Simulation summary

Within PBEsol, rhombohedral ILiNi<sub>2</sub>O<sub>6</sub> (R3) is found to have a C<sub>33</sub> of 192.6 GPa, a C<sub>44</sub> of 50.28 GPa, a maximum local spin moment of 1.328 μB, an isotropic Poisson ratio (VRH) of 0.309, a longitudinal wave speed c<sub>L</sub> in a polycrystal of 6.128 km/s and a polycrystalline shear wave velocity of 3.220 km/s.
trigonal YHf<sub>2</sub>N<sub>3</sub> (yttrium hafnium nitride) (P-3m1) was studied in PBEsol, where its C<sub>33</sub> equals 437.3 GPa, its C<sub>44</sub> equals 188.8 GPa, its isotropic Poisson ratio (VRH) equals 0.219, its longitudinal wave speed c<sub>L</sub> in a polycrystal equals 6.492 km/s, its polycrystalline shear wave velocity equals 3.894 km/s and its θ<sub>D</sub> from elastic constants equals 557.2 K.
tetragonal LuNNiSi (P4/nmm) was studied in PBEsol, where its C<sub>33</sub> equals 345.1 GPa, its C<sub>44</sub> equals 102.2 GPa, its isotropic Poisson ratio (VRH) equals 0.301, its longitudinal wave speed c<sub>L</sub> in a polycrystal equals 5.530 km/s, its polycrystalline shear wave velocity equals 2.951 km/s and its θ<sub>D</sub> from elastic constants equals 419.8 K.
rhombohedral BaO<sub>8</sub>SrTe<sub>2</sub> (R-3) was studied in PBEsol, where its C<sub>33</sub> equals 40.79 GPa, its C<sub>44</sub> equals 28.40 GPa, its isotropic Poisson ratio (VRH) equals 0.359, its longitudinal wave speed c<sub>L</sub> in a polycrystal equals 3.354 km/s, its polycrystalline shear wave velocity equals 1.573 km/s and its θ<sub>D</sub> from elastic constants equals 206.1 K.